The (101) surface of Hf2PdSb3 in P-4m2 (ending in half a plane of Sb over Sb and Hf) was studied in r2SCAN, where its electron work function equals 4.7 eV.
Interstitial Na in antifluorite Na2S in Fm-3m (in the growth that favours it most) was studied in r²SCAN with HSE06 band edges, where its defect formation energy at mid-gap equals -0.54 eV.